At the r²SCAN level, tetragonal BaHfIr (P4/nmm, #129) shows a width of hyperbolic range of 0.00 eV and a mean interband ε2 from 800 to 2500 nm of 18.
According to r²SCAN, tetragonal Rh3Zn5 (I4/mmm, #139) has a width of hyperbolic range of 0.00 eV and a mean interband ε2 from 800 to 2500 nm of 28.